Calculated properties

| Crystal | Space group | System | Method | Remark | Electron affinity [eV] | experiment |
|---|---|---|---|---|---|---|
| Ge | - | (001) surface plane, d_slab = 7.1 Å, hydrogen termination | GGA-PBE | - | 3.45 | - |
| wurtzite BN | - | (10-10) surface plane, slab thickness = 4.4 Å | HSE | - | 0.93 | BN (cubic, F-43m): electron affinity = -0.3 eV |
| rock-salt KCl | Fm-3m | (001) surface, 6.2 Å film | GGA-PBEsol | - | 1.23 | KCl (Fm-3m): electron affinity = 0.38 eV (single crystal, additively coloured crystal with K colloids, 300-450 C, assuming metal work function 2.2 eV, electronic conductivity temperature dependence) |
| AlGa2In2P5 | R3m | (11-20) surface plane, slab thickness = 6.0 Å | GGA-PBEsol | - | 4.90 | - |
| MoWS2Te2 | Cm | freestanding sheet, 2 layers thick | r2SCAN+D3(BJ) | - | 3.88 | - |
| h-BN-type MgO | - | (0001) surface plane, slab thickness = 12.7 Å | GGA-PBE | - | 2.18 | MgO (Fm-3m): electron affinity = 1 eV |
| GeAsSe | - | sheet | GGA-PBEsol | - | 3.80 | - |
| monoclinic HfO2 | P21/c | (010) surface, 10.4 Å film | PW91 | doubtful: the cell's symmetry or starting geometry may have kept it from a lower structure | 1.95 | HfO2 (phase not stated): electron affinity = 2.7 eV |
| GeSb2Se2Te2 | R3m | freestanding sheet, 1L nanosheet | LAK | doubtful | 4.86 | - |
| beta-GaSe | - | freestanding sheet, 2 layers thick | LDA+SOC | - | 4.26 | GaSe (phase not stated): electron affinity = 3.35 eV |
| chalcopyrite MgSiP2 | - | (110) surface plane, slab thickness = 12.2 Å | r²SCAN | - | 4.23 | - |
| hexagonal CdTe | - | (11-20) surface plane, slab thickness = 11.7 Å | HSE06@PBE | - | 3.77 | CdTe (zinc blende, F-43m): electron affinity = 4.28 eV (300 K) |